[rev-vdW-DF2] solid W(C5H5)(CF3)(CO)3 (CF3 has SMILES F[C-](F)F), molecular crystal, space group P1, 1 formula unit per primitive cell, hypothetical packing copied from the Mo analogue (remark: this method missed its lab check on differences between like compounds; probably too high, as the crystal has no thermal expansion or disorder): ΔS_subl (T = 298 K, P = 1 bar) = 205 J/(mol K)
[B2GP-PLYP-D3(BJ)//ωB97X-D3(BJ)] the gas-phase dissociative electron attachment e⁻ + ZnH(NEtMe) → ZnH⁻ + NEtMe (remark: not checked against measurements): minimum energy thermochemically required for the reaction at 0 K = 2.32 eV
[harmonic transition-state theory on r2SCAN+rVV10//rev-vdW-DF2] Al(CH₃)Cl₂_ads → Al(CH₃)Cl_ads + Cl_ads on aluminum-terminated RuAl(100) (remark: the same calculation in rev-vdW-DF2 missed its lab check on barriers): log10 of the forward rate constant in s⁻¹ at 200 °C = 6.1, log10 of the forward rate constant in s⁻¹ at 300 °C = 7.4, log10 of the forward rate constant in s⁻¹ at 400 °C = 8.2, log10 kb (s⁻¹ per site, unit coverages) at 300 °C = 11.7, log10 of the reactive sticking coefficient at 300 °C = 0.0
[PBEsol ΔSCF on r2SCAN+rVV10 geometries] dehydrated amorphous SiO₂ with strained, exposed Si sites and 1.4 free OH/nm², Si atom (in H5Si2; bonded to 2 H and Si, and to O of the surface) of reacted Si2H6 (split into H5Si2 (on O) and H (on Si)), surface concentration Γ = 0.69 nm⁻² (remark: not checked against measurements; one small patch, and a learned potential made the glass; the surface is metastable, as it has a lower form; other products may be lower): BE(Si 2p3/2) − BE(Si 2p3/2, Si bonded to 3 H and Si in Si₂H₆ gas) = 0.01 eV
[ωB97M-V//r2SCAN+rVV10] fluorinated ZnO(101̄0) in the wurtzite structure, 11.9×10¹⁴ F/cm², ligand transfer F* + AlH(CH3)2 → H* + AlF(CH3)2, which hands H to a top Zn atom (originally bonded to 4 F and 1 O), in-plane supercell area: 1.34 nm2 (remark: not checked against measurements; the surface is metastable, as it has a lower form): overall reaction energy for the lowest-energy surface structure found, separated reactants to separated products = -0.84 eV
[LC-ωPBE-D3(BJ)/SMD//B3LYP-D4] the aqueous cleavage of the Si-O bond of Si(OH)3-OAs(OH)2 (a cluster model of arsenic-doped oxide) by HF with H3O⁺, 3 further explicit waters, etchant at 1 mol/L, its parts already together, an alternative to the lowest path found, associative path (remark: this method missed its lab check): Gibbs free energy barrier at 25 °C (largest rise from the reactants or any preceding minimum) = 56.5 kJ/mol
[DFT-r2SCAN] InGaZnO₄ (amorphous, low density, 5.53 g/cm³), O atom (bonded to 1 In and 2 Ga; 2.94 Å from the defect) at an O vacancy holding two H (charge +2; as one H on metal and a hydroxyl; the missing O was bonded to 2 In and 2 Zn; nearest metals In at 1.9 Å, In at 2.1 Å, Zn at 2.4 Å, Zn at 3.1 Å and Ga at 3.6 Å) (remark: not checked against measurements; a learned potential made the glass; without the cell's charged background, about 0.2 eV higher per unit of positive charge; with the core hole its sign may differ): initial-state O 1s core-level binding energy shift relative to the O average in the defect-free film = 0.79 eV, initial-state O 1s core-level binding energy shift relative to the same atom in the defect-free structure = 0.27 eV
[ωB97M-V/SMD//B3LYP-D4 with no outer waters] [Ru(C₂H₃N₃)(H₂O)₅]3+ cation in aqueous media, octahedral, doublet, ligand bound by 1 ring N, protonated at ring N; ligand, in any protonation state: 1,2,4-triazole: Ru charge in Knizia's intrinsic atomic orbital scheme = 1.40 e, intrinsic atomic orbital charge on the 1,2,4-triazole ligand = 0.39 e, average intrinsic atomic orbital (IAO) charge per coordinated water molecule = 0.24 e, most positive H atomic charge (IAO) = 0.458 e, electron spin population at the ruthenium centre = 0.93
[PBEsol with a finer k-mesh on r2SCAN+rVV10 geometries] a shorted capacitor of polar (Pca21) Hf0.5Zr0.5O2 (001) between Ti-ended TiN(111) electrodes, 8 cation planes thick, ordered alloy, rock-salt TiN strained to fit the film, abrupt single-domain model, polarization counted from cubic fluorite, with 1/6 O added for each outermost cation at its top interface, at the top electrode (remark: the same calculation in r2SCAN+rVV10 missed its lab check; sensitive to spin; includes any change in the interface's bonding): n-type Schottky barrier for P away from the electrode relative to P toward it = -0.09 eV
[RPA+rSE@PBEsol//r2SCAN+rVV10] AlCl3 adsorbed on fluorinated α-Al2O3(0001), with 15.3 bridging F per nm², coverage 0.73 per nm², intact (remark: not checked against measurements; counts from the monomer, though the vapour can be largely dimers): adsorption energy, negative when adsorption is favourable = -0.33 eV
[r2SCAN+rVV10] hydrogenated amorphous silicon carbide (a-SiC:H, 42 at.% H, Si₄₀C₄₄H₆₀ cell), reaction Si-CH3 + HCl → Si-Cl + CH4 of one molecule with one Si-CH3 bond, at one 1.89 Å bond picked as typical, with the attacked Si bonded to 3 C and 1 Si, and the leaving C to 3 H and 1 Si at angles of 107°, 107° and 119° to the bond, before the molecule comes (remark: the glass is a bond-switching model): net Bader charge of the silicon atom under attack = 2.02 e, leaving C Bader charge = -0.74 e
[r2SCAN+rVV10] polar orthorhombic (Pca21) HfO2 with Pr on 12.5% of the cation sites and compensating vacancies on 3.12% of the O sites, stress-free, one quasi-random Hf28Pr4O62 cell, single domain, axis 1 the long one and 3 along the polarization as counted from fluorite (remark: not checked against measurements; the polar phase is strongly distorted): stiffness coefficient C44 = 78 GPa, stiffness coefficient C55 = 66 GPa, stiffness coefficient C66 = 87 GPa
[transition-state theory on r2SCAN+rVV10] clean molybdenum (110) surface, bis(cyclopentadienyl)dihydridomolybdenum adsorbed on a full inhibitor layer of acetylacetone (enol) (bound by Hacac → C5H7O2* + ½ H2; 3.3 per nm²), less one molecule per cell,, 1.54 nm² periodic slab model (remark: not checked against measurements; with estimated vibrations): Arrhenius activation energy for molecular desorption (250 °C) = 0.71 eV, log10(A_des / s⁻¹) for molecular desorption at 250 °C = 17.0, log10 k_des (k_des in s⁻¹) for desorption of the intact molecule at 150 °C = 8.5, log10 k_des (k_des in s⁻¹) for desorption of the intact molecule at 250 °C = 10.2, log10 k_des (k_des in s⁻¹) for desorption of the intact molecule at 350 °C = 11.2
[r2SCAN+rVV10] otherwise H-covered diamond(111), reaction CH3* → CH2* + H* (decomposition of an adsorbed fragment; the group's H moves to a surface C atom that is two bonds from its site) at two neighbouring top atoms (C-CH3 and bare C), 0.88 nm² cell (remark: its k-points omit Γ, so the gap may be too wide): vacuum-referenced highest occupied level of the unreacted slab = -4.04 eV, slab ε_LUMO referenced to the vacuum level (before reaction) = -1.74 eV
[PBEsol ΔSCF on r2SCAN+rVV10 geometries] bare TiN (100) substrate, C atom (bonded to 3 H and Al, and to Ti of the surface) of intact adsorbed AlMe2Cl, surface concentration Γ = 0.86 nm⁻² (remark: its lab check passed, but had no case like this): binding energy of the C 1s photoemission line (zero at the Fermi level, calibrated using one measured line) = 284.41 eV
[DFT-HSE06] interstitial-type H defect near the interface of an orthorhombic Hf₀.₅Zr₀.₅O₂(100) layer on non-crystalline SiO₂, 4.1 Å into the orthorhombic Hf0.5Zr0.5O2 from interface 2, bonded to 1 O at charge +1, bonded to 1 Hf + 2 Zr at charge -1 (remark: one site in one model; a metastable level; the H stays a proton, with its electrons on the stack's own atoms; this method missed its lab check): Fermi energy, from the orthorhombic Hf₀.₅Zr₀.₅O₂ VBM, at which charge states 0 and -1 are equally stable = 2.58 eV, transition level below conduction band of orthorhombic Hf0.5Zr0.5O2 (0/-1) = 2.99 eV, Et − Ev (0/-1), a-SiO₂ = 2.97 eV, E_CBM(a-SiO₂) − ε(0/-1) = 4.50 eV
[optB88-vdW//r2SCAN+rVV10] non-crystalline Si₃N₄ with 4.3 surface NH₂ and 4.3 surface NH per square nanometer, reaction N-H* + HfCpCl3 → N-Hf(C5H5)Cl2* + HCl (HfCpCl3 = trichloro(cyclopentadienyl)hafnium), 1.16 nm² periodic slab model (remark: r2SCAN+rVV10 missed its lab check on barriers; its edge-sharing tetrahedra may be unusually reactive; one patch of a glass that a learned potential made; the slab has a lower form): activation barrier relative to the adsorbed state = 0.83 eV, apparent barrier (transition state vs. separated reactants) = -0.66 eV, largest step barrier relative to a minimum on the path = 0.96 eV
[RPBE//r2SCAN+rVV10] bare NiSi(010) slab cut from the Pnma cell with b as its shortest edge, inhibitor layer of (dimethylamino)trimethylsilane (bound by SiMe3(NMe2) → SiC5H14N* + ½ H2), 1.13 nm² periodic slab model (remark: r2SCAN+rVV10 missed its lab check on layers' densities and losses; another form might fill its gaps; the full layer is bonded otherwise than a lone molecule; the slab has a lower form): coverage-dependent reaction energy per added molecule (0 to 0.9 molecules per nm²) = 0.18 eV, coverage-dependent reaction energy per added molecule (0.9 to 1.8 molecules per nm²) = 2.07 eV
[r2SCAN ΔSCF on r2SCAN+rVV10 geometries] hydroxylated monoclinic HfO₂(1̄11) surface (2.3 terminal OH/nm², 2.3 bridging OH/nm²), surface O atom (bonded to H and Hf, and to Hf of the adsorbate; level with the adsorbate-free surface's top heavy atom) beside intact adsorbed Hf(NMe2)4, surface concentration Γ = 0.76 nm⁻² (remark: its lab check passed, but had no case like this; at best metastable, as a reacted form is lower): O 1s binding energy (referenced to the vacuum level of the adsorbate-free surface, calibrated to one measured line) = 536.94 eV, O 1s core-level shift with respect to the substrate line = 1.74 eV, O 1s initial-state shift vs. the substrate line = 0.83 eV, final-state relaxation term in BE(O 1s) − BE(substrate O 1s) = 0.91 eV
[a collision-limit estimate on ωB97M(2)//PBE0-D3(BJ)] gas-phase reaction Co(iPr-fmd)3 → Co(iPr-fmd)2 + iPr-fmd, iPr-fmd: N,N'-diisopropylformamidinato (remark: not checked against measurements; the functionals disagree widely; far from the other functionals): common logarithm of an upper bound on the high-pressure-limit rate constant in s⁻¹ at 200 °C = -2.9, common logarithm of an upper bound on the high-pressure-limit rate constant in s⁻¹ at 300 °C = 1.8, common logarithm of an upper bound on the high-pressure-limit rate constant in s⁻¹ at 400 °C = 5.0
[rev-vdW-DF2] bare Ta(110) substrate, ordered monolayer of the thiol C10H5F17S (R-SH → RS* + ½ H2, R = 1H,1H,2H,2H-perfluorodecyl), surface density 3.72 molecules per nm², 2 in each cell (remark: this kind of calculation missed its lab check; such changes were mostly too negative): work-function modification Δϕ due to the coating = -0.19 eV
[B2GP-PLYP-D3(BJ)//ωB97X-D3(BJ)] the gas-phase dissociative ionization e⁻ + nHexNH2 → CH3CH2CH2CH2CH2CHNH2⁺ + H + 2 e⁻, parent molecule: hexylamine (remark: this method's mean absolute error is over its lab check's limit): minimum energy thermochemically required for the reaction at 0 K = 9.26 eV
[ωB97M-V//ωB97X-D3(BJ)] gas-phase dissociation CH2FCHF⁺ → CHF=CHF + H⁺, parent molecule: 1,2-difluoroethyl radical (remark: not checked against measurements): dissociation energy (T = 0 K) = 6.67 eV
[HSE06 ΔSCF on r2SCAN+rVV10 geometries] Cl–Si(100)(2×1) with one Si–Cl bond per dimer atom, surface Si atom (bonded to 4 Si; 3.2 Å below the surface's top heavy atom; one of 8 alike): Si 2p3/2 XPS binding energy on the vacuum scale with single-line experimental calibration = 105.00 eV, Si 2p3/2 core-level shift with respect to the substrate line = -0.07 eV